Calculated properties

crystal; symmetry; functional; shear modulus μ [GPa]; E-modulus [GPa]
Ca2MoTeO8; P2; DFT (r2SCAN); 39; 104
HgZn4Ga16Ge3As24; P2; DFT (r2SCAN); 37; 95
Be2SnGeP4; I-4; DFT (r2SCAN); 62; 149
Cu2AlTe3; Imm2; DFT (r2SCAN); 20; 53
MgBe2(PO4)2; R3; DFT (r2SCAN); 52; 132
MnNi2Pt3; Cmmm; DFT (r2SCAN); 96; 252
Bi3SbTe6; R-3m; r²SCAN+D4; 17; 43
Ti4N3; I4_132; DFT (r2SCAN); 127; 322
BaSr3Be4F16; P1; DFT (r2SCAN); 29; 75
La2CuAl3; P6/mmm; DFT (r2SCAN); 41; 100
Ba5O4Te; Cmcm; DFT (r2SCAN); 15; 39
MgFe5O9; P2_1/c; r²SCAN+U; 90; 233
TbPdGa; Pnma; DFT (r2SCAN); 24; 66
ScHf2N; P3m1; DFT (r2SCAN); 80; 200
IrPd12Pt3Sb16; P-3m1; DFT (r2SCAN); 29; 82
BaSi5BO2N7; P1; DFT (r2SCAN); 115; 285
Os5As4S6; P2_1/c; DFT (r2SCAN); 123; 300
Ni2In2Ga; P-3m1; DFT (r2SCAN); 60; 154
SnB4O7; P-1; DFT (r2SCAN); 16; 40
Ba2GaVN4; Cmc2_1; DFT (r2SCAN); 17; 48
Co6Ta2Mo2O17; R32; r²SCAN+U+rVV10; 40; 102
Na2S·5H2O; Cmcm; DFT (r2SCAN); 12; 32
BaSrCuGaO3Se; P4/nmm; r²SCAN+rVV10; 50; 128
SiAs2Te4; R-3m; r²SCAN+D4; 28; 67
L12 MgAg3; Pm-3m; DFT (r2SCAN); 24; 67
NdCu3Ni4O12; Im-3; DFT (r2SCAN); 101; 263
Hf3Zr3O10Se2; Pc; r²SCAN+rVV10; 100; 254
YInTe2; P6_3/mmc; r²SCAN+rVV10; 21; 51
Zr3C2Bi2; R-3m; DFT (r2SCAN); 28; 73
Li28Zr17N32; Cm; DFT (r2SCAN); 103; 248
TiTaMoC3; Cmcm; DFT (r2SCAN); 221; 540
YHfTaB6; P-6m2; DFT (r2SCAN); 228; 521